- hexagonal GaInO3: r²SCAN, of the electrons alone optical anisotropy Δn 0.016, optical index n 2.018
- Li2AlTeI3 (Cm): r²SCAN, of the electrons alone, at long wavelengths optical anisotropy Δn 0.104, optical index n 1.985
- InRbO2 (R-3m): HSE06, of the electrons alone, at long wavelengths optical anisotropy Δn 0.121, optical index n 1.900
- ScLiSe2 (Fd-3m): r²SCAN, of the electrons alone, at long wavelengths optical anisotropy Δn 0.000, optical index n 2.691
- YTeI (Pmmn): r²SCAN, of the electrons alone, at long wavelengths optical anisotropy Δn 0.417, optical index n 2.421
- K2PtAs2 (Cmcm): r²SCAN, of the electrons alone, at long wavelengths optical anisotropy Δn 0.913
- InTl2NaF6 (Fm-3m): HSE06, of the electrons alone, at long wavelengths optical anisotropy Δn 0.000, optical index n 1.620
- CaBa2Cl6 (P-62m): r²SCAN, of the electrons alone, at long wavelengths optical anisotropy Δn 0.028, optical index n 1.794
- KF3 (R-3m): HSE06, of the electrons alone, at long wavelengths optical anisotropy Δn 0.457, optical index n 1.396
- PdSi3P4 (I-42m): r²SCAN, of the electrons alone, at long wavelengths optical anisotropy Δn 0.189, optical index n 4.045
- HfS2 (I41/amd): r²SCAN, of the electrons alone, at long wavelengths optical anisotropy Δn 0.191, optical index n 2.919; vs lab value: HfS2 (P-3m1): refractive index = 2.49
- AlLiCl4 (I-4): r²SCAN, of the electrons alone, at long wavelengths optical anisotropy Δn 0.009, optical index n 1.570
- KAg2P (P4/nmm): r²SCAN, of the electrons alone, at long wavelengths optical anisotropy Δn 1.057, optical index n 2.903
- Zn2Li3NaCl8 (P2_1/m): r²SCAN, of the electrons alone, at long wavelengths optical anisotropy Δn 0.050, optical index n 1.666
- chalcopyrite CuGaS2 (I-42d): r²SCAN, of the electrons alone, at long wavelengths optical anisotropy Δn 0.009, optical index n 2.720; vs lab value: size of the birefringence = 0.0057 (ne < no), refractive index = 2.67 (chalcopyrite)
- antifluorite Mg2Ge (Fm-3m): r²SCAN, of the electrons alone, at long wavelengths optical anisotropy Δn 0.000, optical index n 3.600; vs lab value: refractive index = 3.73
- Au2NaK3P2 (P2_1/m): r²SCAN, of the electrons alone, at long wavelengths optical anisotropy Δn 0.944, optical index n 2.652
- CuK2BAs2 (C2/m): r²SCAN, of the electrons alone, at long wavelengths optical anisotropy Δn 1.606, optical index n 2.639
- CsPb3LaTe5 (R3m): r²SCAN, of the electrons alone, at long wavelengths optical anisotropy Δn 0.477, optical index n 3.094